Computed values

r2SCAN meta-GGA gives the V$_{\mathrm{F}}^{0}$ defect (site 2 of 2) in Rb$_3$BiF$_6$ [R3, #146] (30-atom cell) a total spin moment m$_s$ of the cell of 1 μ_B and a maximum spin magnetic moment on a single atom of 0.162 μ_B.
DFT (PBEsol) predicts that Pb substituting for Al in Ni3ZnAl2 [P4/mmm] (1 in 8) has a ΔE$_{sub}$ of 2.91 eV.
r2SCAN meta-GGA gives a RuIrPd(11-20) slab [P3m1, #156] (8.1 Å film) a work function Φ of 4.66 eV.
PET-OMat-S (machine-learned potential) predicts that a ScSe$_2$(001) slab [C2/m, #12] (10.4 Å film) has a γ$_{surf}$ of 0.25 J m⁻².
vdW-DF3-opt1 predicts that the (10-10) surface of Cs3AuO [P63/mmc] (6.7 Å film) has a calculated lowest direct bandgap of 1.366 eV.
r2SCAN meta-GGA gives the (010) surface of Cd2Hg2STe3 [Cm] (9.0 Å film) a calculated energy band gap of 1.28 eV.
HISS+SOC predicts that a BeTl$_2$SiTe$_4$(100) slab [I-42m, #121] (8.3 Å film) has a valence band maximum below the vacuum level of 5.95 eV.
HSE06 hybrid DFT gives a (10-10) surface slab of Ti$_2$ZnN (about 13 Å thick, with Hf for the outermost Ti) a work function Φ of 3.75 eV.
r2SCAN meta-GGA predicts that RhAl$_2$ [P-62m, #189] has a DOS within ~0.4 eV of E$_F$ of 0.274 states/eV per atom.
r2SCAN meta-GGA predicts that a Mg$_4$Pt$_2$GaGe(11-20) slab [P-6m2, #187] (10.9 Å film) has a γ$_{surf}$ of 1.18 J m⁻².
rev-vdW-DF2 predicts that the Ga$_{\mathrm{Sn}}$ defect (8-fold site) in Sr$_2$AgSn$_5$ [I4mm, #107] (1 in 20) (remark: doubtful: it includes the strain energy of another functional's geometry) has a ΔE$_{sub}$ of 0.15 eV.
r2SCAN+D3(BJ) gives the (0001) surface of Li2ZnSi [P63/mmc] (4.1 Å film) a valence band maximum below the vacuum level of 1.91 eV.
HSE06 hybrid DFT predicts that an ordered AlP$_{0.8}$Sb$_{0.2}$(010) slab [Cm, #8] (5.9 Å film) has a valence band maximum below the vacuum level of 5.88 eV.
HSE06 hybrid DFT predicts that the Ge$_{\mathrm{Si}}$ defect in Hf$_3$SiO$_8$ [P-43m, #215] (1 in 4) has an a-axis lattice constant of 5.006 Å, a doped-site bond distance d$_{avg}$, averaged over the 4 nearest neighbours of 1.778 Å and a relative change in volume per atom of 0.593 %.
HSE06 hybrid DFT gives a Li$_2$EuGeS$_4$(100) slab [I-42m, #121] (6.5 Å film) an electron affinity (EA) of 3.64 eV.
HSE06 hybrid DFT predicts that the (100) surface of KHSe3 [P-1] (12.6 Å film) has a calculated lowest direct bandgap of 1.918 eV.
OFR2 gives a neutral H interstitial in La2PTe [R-3m] (28-atom cell, from the pure elements) (remark: doubtful: it includes the strain energy of another functional's geometry) an energy of formation of -0.21 eV.
HSEsol predicts that the (100) surface of In2AlNAs2 [I-4m2] (7.9 Å film) has an electron affinity (EA) of 4.55 eV.
r2SCAN meta-GGA gives the Ga$_{\mathrm{Zn}}$ defect in W$_2$Rh$_9$Zn [P4/mmm, #123] (1 in 4) an a-axis lattice constant of 3.828 Å, a unit-cell edge length c of 11.45 Å, a doped-site bond distance d$_{avg}$, averaged over the 12 nearest neighbours of 2.721 Å and a relative change in volume per atom of 0.067 %.
r2SCAN meta-GGA predicts that Cu$_2$Au$_3$Sn [P1, #1] (remark: doubtful: the cell and its end members may not have kept one structure) has a ΔH$_{mix}$ relative to Au$_5$Sn (R32) and Cu$_5$Sn (R32) of -11.17 meV per atom.
DFT (PBEsol) gives ScMo$_2$Al$_2$In$_2$ [Imm2, #44] a DOS within ~0.4 eV of E$_F$ of 0.536 states/eV per atom, a G$_{Hill}$ of 71.95 GPa, a VRH Young's modulus of 182.9 GPa, a highest Gamma-point phonon wavenumber of the calculated cell of 340.1 cm-1, a ΔH$_{mix}$ relative to ScMo$_2$Al$_4$ (I4/mmm) and ScMo$_2$In$_4$ (I4/mmm) of 34.98 meV per atom and a Voigt-Reuss-Hill Poisson ratio ν$_{VRH}$ of 0.271.
DFT (PBEsol) predicts that La$_6$Pt$_4$NiAuIn$_6$ [P-62m, #189] has a calculated energy band gap of 0.00 eV.
PBEsol+DMFT gives the Cr$_{\mathrm{Zr}}^{0}$ defect in CrTiZrN$_3$ [I4mm, #107] (30-atom cell) a long-time d-shell moment in the paramagnet (maximum over sites) of 2.784 μ_B and a largest instantaneous d-shell magnetic moment of 3.140 μ_B.
vdW-DF3-opt1 gives the Br$_{\mathrm{Se}}$ defect (site 6 of 6) in HfZrPtSe$_6$ [P3m1, #156] (1 in 24) (remark: doubtful: it includes the strain energy of another functional's geometry) a ΔE$_{sub}$ of 0.35 eV.
DFT-LDA gives S substituting for N (4-fold site) in Li3H3N2 [Pm] (1 in 8) (remark: doubtful) a total spin moment m$_s$ of the cell of 0.137 μ_B and a maximum spin magnetic moment on a single atom of 0.006 μ_B.
PET-OMAD-S (machine-learned potential) gives Sc$_3$Ir$_2$Zn [P4/mmm, #123] a formation enthalpy of -0.82 eV per atom.
HSE06 hybrid DFT gives a neutral O vacancy (site 6 of 6) in La2YScO6 [Pm] (30-atom cell, from the pure elements) (remark: doubtful: it includes the strain energy of another functional's geometry) an energy of formation of 6.35 eV.
r2SCAN meta-GGA gives the Ni$_{\mathrm{Co}}$ defect (site 3 of 3) in Co$_3$Al$_4$ [R3m, #160] (16.7% Ni) a DOS within ~0.4 eV of E$_F$ of 0.563 states/eV per atom, a spin polarization near the Fermi level of -37.41 %, a total spin moment m$_s$ of the cell of 7.35 μ_B and a maximum spin magnetic moment on a single atom of 1.732 μ_B.
PBEsol+DMFT predicts that the Hg$_{\mathrm{Al}}$ defect in Y$_2$CoAl [P4/mmm, #123] (1 in 8) has a long-time d-shell moment in the paramagnet (maximum over sites) of 0.635 μ_B and a largest instantaneous d-shell magnetic moment of 1.538 μ_B.
MACE-MPA-0 (machine-learned potential) gives Fe$_2$NiPt [P4/mmm, #123] a V/N of 12.8 Å^3/atom.
BLYP gives the V$_{\mathrm{P}}^{0}$ defect in La$_8$As$_3$P$_3$N [R-3m, #166] (30-atom cell) a DOS within ~0.4 eV of E$_F$ of 0.697 states/eV per atom.
HSE06 hybrid DFT gives the (010) surface of GdRu2B2 [Fddd] (8.9 Å film) a calculated energy band gap of 0.00 eV.